Computed values

Crystal, Space group, Case, Theory, Remark, Result
WC, P-6m2, Os migration by the interstitial mechanism, optB86b-vdW on r²SCAN geometries, not checked against measurements, "Em in the (001) plane 0.81 eV; Em (3D), upper bound 3.78 eV; formation energy of the highest transition state for Os migration, referenced to bulk Os 12.61 eV"
cubic NiSi₂, Fm-3m, "lithium diffusion via vacancies, substituting for Si, as a complex with a vacant Si site", optB86b-vdW on r²SCAN geometries, not checked against measurements; an upper bound; activation energies built on it missed their lab check, "barrier to long-range 3D migration 1.24 eV; peak energy of the highest impurity–vacancy exchange step, measured from the most strongly bound impurity–vacancy pair 0.68 eV"
ZnO, -, "vacancy-mediated beryllium diffusion on the zinc sublattice, path: the lowest for long-range travel, charge -2", HSE06, not checked against measurements, Em 1.58 eV
tetragonal WSi₂, I4/mmm, "beryllium diffusion via vacancies, substituting for Si, as a complex with a vacant Si site", r2SCAN, not checked against measurements; activation energies built on it missed their lab check, "Em in the (001) plane 0.68 eV; Em (3D), upper bound 1.57 eV; peak energy of the highest impurity–vacancy exchange step, measured from the most strongly bound impurity–vacancy pair 0.68 eV"
θ-Al2O3, C2/m, "Hf migration by the vacancy mechanism, path: the lowest for long-range travel along one line, on Al's site, paired with a vacancy of Al, charge -2", r2SCAN, not checked against measurements, Em 2.55 eV
cubic RuSi, Pm-3m, "zinc diffusion via vacancies, substituting for Ru, as a complex with a vacant Ru site", RPBE on r²SCAN geometries, not checked against measurements; an upper bound; activation energies built on it missed their lab check, "barrier to long-range 3D migration 3.35 eV; peak energy of the highest impurity–vacancy exchange step, measured from the most strongly bound impurity–vacancy pair 1.06 eV"
orthorhombic Ni₂Si, Pnma, "interstitial magnesium (Mgᵢ) diffusion, c > a > b", RPBE on r²SCAN geometries, "not checked against measurements; the whole cell distorts, so it may depend on the cell's size", "Em along [010] 1.23 eV; barrier to long-range 3D migration 1.65 eV; formation energy of the highest transition state for Mg migration, referenced to bulk Mg 4.65 eV"
diffusion of the pair of substitutional W and a vacancy on Ni sites along the Σ5 (310)[001] symmetric tilt grain boundary in CsCl-type NiAl, -, -, RPBE, not checked against measurements; a path might leave an antisite behind; a lower path may exist, "Em along [1-30] 3.55 eV; lowest-direction migration energy relative to bulk -0.17 eV; migration barrier in the easiest direction minus the bulk's, plus the segregation energy -1.20 eV"
cubic PtAl₂, Fm-3m, "palladium diffusion via vacancies, substituting for Al, as a complex with a vacant Al site", RPBE on r²SCAN geometries, not checked against measurements; activation energies built on it missed their lab check, "barrier to long-range 3D migration 1.30 eV; peak energy of the highest impurity–vacancy exchange step, measured from the most strongly bound impurity–vacancy pair 1.30 eV"
diffusion of the pair of substitutional Cl and a vacancy on Ru sites along the Σ7 (321)[-111] symmetric tilt grain boundary in CsCl-type RuAl, -, -, RPBE, not checked against measurements, "Em along [-111] 2.72 eV; Em along [1-45] 2.72 eV; lowest-direction migration energy relative to bulk 0.57 eV; migration barrier in the easiest direction minus the bulk's, plus the segregation energy -1.55 eV"
orthorhombic TiSi₂, Fddd, "interstitial osmium (Osᵢ) diffusion, lattice parameters a < b < c", optB86b-vdW on r²SCAN geometries, not checked against measurements, "Em along [110] 0.45 eV; barrier to long-range 3D migration 0.56 eV; formation energy of the highest transition state for Os migration, referenced to bulk Os 3.29 eV"
hexagonal TaN, P-62m, "iridium diffusion via vacancies, substituting for Ta, as a complex with a vacant Ta site", RPBE on r²SCAN geometries, not checked against measurements; activation energies built on it missed their lab check, "Em along [001] 3.20 eV; Em (3D), upper bound 4.53 eV; peak energy of the highest impurity–vacancy exchange step, measured from the most strongly bound impurity–vacancy pair 1.47 eV"
hexagonal VN, P-6m2, "palladium diffusion via vacancies, substituting for V, as a complex with a vacant V site", PBEsol on r²SCAN geometries, not checked against measurements; a structure wasn't relaxed in its final electronic state; activation energies built on it missed their lab check, "Em in the (001) plane 3.19 eV; Em (3D), upper bound 3.19 eV"
substitutional Mg–V_Al pair diffusion along the Σ3 (112)[1-10] symmetric tilt grain boundary in CsCl-type IrAl, -, -, r2SCAN, not checked against measurements, "Em along [1-10] 2.52 eV; Em along [11-1] 3.36 eV; lowest-direction migration energy relative to bulk -0.37 eV; migration barrier in the easiest direction minus the bulk's, plus the segregation energy -0.04 eV"
tetragonal Nb₄N₃, I4/mmm, interstitial sodium (Naᵢ) diffusion, PBEsol on r²SCAN geometries, not checked against measurements, "Em in the (001) plane 2.77 eV; Em (3D), upper bound 3.66 eV; formation energy of the highest transition state for Na migration, referenced to bulk Na 10.27 eV"
hexagonal V₂AlC, P6₃/mmc, interstitial gold (Auᵢ) diffusion, RPBE on r²SCAN geometries, not checked against measurements, "Em in the (001) plane 0.25 eV; Em (3D), upper bound 7.93 eV; formation energy of the highest transition state for Au migration, referenced to bulk Au 3.14 eV"
cubic ZrC, Fm-3m, "yttrium diffusion via vacancies, substituting for Zr, as a complex with a vacant Zr site", r2SCAN, not checked against measurements; a lower path may be missing; activation energies built on it missed their lab check, "barrier to long-range 3D migration 5.03 eV; peak energy of the highest impurity–vacancy exchange step, measured from the most strongly bound impurity–vacancy pair 3.71 eV"
tetragonal NbAl₃, I4/mmm, "bismuth diffusion via vacancies, substituting for Al, as a complex with a vacant Al site", RPBE on r²SCAN geometries, not checked against measurements; activation energies built on it missed their lab check, "Em in the (001) plane 1.06 eV; Em (3D), upper bound 1.92 eV; peak energy of the highest impurity–vacancy exchange step, measured from the most strongly bound impurity–vacancy pair 0.64 eV"
tetragonal Ti₂CN, I4₁/amd, "interstitial palladium (Pdᵢ) diffusion, ordered alloy", RPBE on r²SCAN geometries, not checked against measurements, "Em along [100] 1.88 eV; barrier to long-range 3D migration 2.14 eV; formation energy of the highest transition state for Pd migration, referenced to bulk Pd 9.43 eV; ΔE (true interstitial − most stable form, on a host atom's site) 1.26 eV; Em for the direct interstitial mechanism, solute never residing on a host site 0.62 eV"
diffusion of the Si vacancy along the coincidence interface of C54 TiSi2(001) with N-terminated wurtzite AlN(000-1), -, "4:9 surface cell match, 0.1° rotation, AlN strained by 2.5% and 1.9%, a < b < c setting", r2SCAN, this method missed its lab check; an idealized interface, "Em along [110] 1.33 eV; migration energy in the plane, orthogonal to [110] 1.33 eV; lowest-direction migration energy relative to bulk 0.94 eV; migration barrier in the easiest direction minus the bulk's, plus the segregation energy -1.16 eV"
tetragonal TiAlN₂, I4₁/amd, "interstitial beryllium (Beᵢ) diffusion, ordered alloy", PBEsol on r²SCAN geometries, not checked against measurements, "Em along [001] 1.50 eV; barrier to long-range 3D migration 1.78 eV; formation energy of the highest transition state for Be migration, referenced to bulk Be 5.64 eV"
trigonal V₂N, P-31m, interstitial iron (Feᵢ) diffusion, optB86b-vdW on r²SCAN geometries, not checked against measurements, "Em in the (001) plane 1.57 eV; barrier to long-range 3D migration 2.03 eV; formation energy of the highest transition state for Fe migration, referenced to bulk Fe 4.80 eV"
hexagonal NbSi₂, P6₂22, interstitial ruthenium (Ruᵢ) diffusion, RPBE on r²SCAN geometries, not checked against measurements, "Em along [001] 1.72 eV; barrier to long-range 3D migration 1.81 eV; formation energy of the highest transition state for Ru migration, referenced to bulk Ru 4.08 eV"
hexagonal NbN, P-6m2, "nickel diffusion via vacancies, substituting for Nb, as a complex with a vacant Nb site", PBEsol on r²SCAN geometries, not checked against measurements; activation energies built on it missed their lab check, "Em in the (001) plane 2.75 eV; Em (3D), upper bound 3.56 eV; peak energy of the highest impurity–vacancy exchange step, measured from the most strongly bound impurity–vacancy pair 1.49 eV"
monoclinic ZrO₂, P2₁/c, "interstitial germanium (Geᵢ) diffusion, path: the lowest for long-range travel within one plane, charge 0", r2SCAN, not checked against measurements, Em 2.64 eV
AlAs, -, "vacancy-mediated zinc diffusion on the aluminum sublattice, path: the lowest for long-range travel, charge -4", HSE06, the pair may not be bound; not checked against measurements, Em 1.75 eV
orthorhombic IrSi, Pnma, "vanadium diffusion via vacancies, at an Ir lattice site with a paired Ir vacancy, cell axes ordered b < a < c", optB86b-vdW on r²SCAN geometries, not checked against measurements; an upper bound; activation energies built on it missed their lab check, "Em in the (011) plane 2.89 eV; Em (3D), upper bound 2.91 eV; peak energy of the highest impurity–vacancy exchange step, measured from the most strongly bound impurity–vacancy pair 2.78 eV"
NbC, Fm-3m, "Ni migration by the vacancy mechanism, on Nb's site, paired with a vacancy of Nb", PBEsol on r²SCAN geometries, not checked against measurements; the ideal crystal is unstable in this method; a lower path may be missing; activation energies built on it missed their lab check, "barrier to long-range 3D migration 3.85 eV; peak energy of the highest impurity–vacancy exchange step, measured from the most strongly bound impurity–vacancy pair 0.56 eV"
hexagonal TiB₂, P6/mmm, "beryllium diffusion via vacancies, substituting for Ti, as a complex with a vacant Ti site", optB86b-vdW on r²SCAN geometries, not checked against measurements; activation energies built on it missed their lab check, "Em in the (001) plane 4.72 eV; Em (3D), upper bound 8.53 eV; peak energy of the highest impurity–vacancy exchange step, measured from the most strongly bound impurity–vacancy pair 4.72 eV"
Ti2AlN, P63/mmc, "Ag migration by the vacancy mechanism, on Al's site, paired with a vacancy of Al", r2SCAN, not checked against measurements; activation energies built on it missed their lab check, "Em in the (001) plane 0.80 eV; peak energy of the highest impurity–vacancy exchange step, measured from the most strongly bound impurity–vacancy pair 0.71 eV"
rutile GeO₂, P4₂/mnm, "vacancy-mediated tantalum diffusion on the germanium sublattice, path: the lowest for long-range travel along one line, charge -3", r2SCAN, not checked against measurements, "Em 4.21 eV; volume of migration, defined as +∂Em/∂p 7.9 Å^3; rate of change of the diffusion barrier with equibiaxial tensile strain in the (001) plane -180 meV/%; minimum strain derivative of the migration barrier over orientations, uniaxial stress along [100] (tensile strain positive) -61 meV/%; highest change in migration barrier per unit tensile strain over all orientations, uniaxial stress along [100] -34 meV/%"
RuTi, Pm-3m, "Fe migration by the vacancy mechanism, on Ru's site, paired with a vacancy of Ru", r2SCAN, not checked against measurements; an upper bound; activation energies built on it missed their lab check, "barrier to long-range 3D migration 4.26 eV; peak energy of the highest impurity–vacancy exchange step, measured from the most strongly bound impurity–vacancy pair 3.21 eV"